First-principles data

SrAuInGa$_2$ (Imm2); r2SCAN (remark: metallic, and in good metals electrons carry most of the heat); bulk over shear modulus: 2.19; longitudinal sound speed: 3.62 km/s; transverse sound speed: 1.93 km/s; mean sound speed: 2.15 km/s; Debye temperature: 226 K; minimum lattice thermal conductivity: 0.52 W/(m K)